First-principles data

ωB97M-V//r2SCAN+rVV10 run on α-AlF3(01-12) at its fivefold site, reaction Al* + PEt3(g) → Al(PEt3)* at a top Al atom (originally bonded to 5 F), 1.92 nm² cell (remark: not checked against measurements) finished: energy change on ligand uptake = -2.00 eV
rev-vdW-DF2//r2SCAN+rVV10 run on β-PbF2(111) surface, reaction Pb* + F* + SiI4(g) → PbI* + SiFI3(g) at a top Pb atom (originally bonded to 7 F), 1.35 nm^2 surface supercell (remark: not checked against measurements; may include a rearrangement of the surface) finished: energy change on ligand uptake = -0.67 eV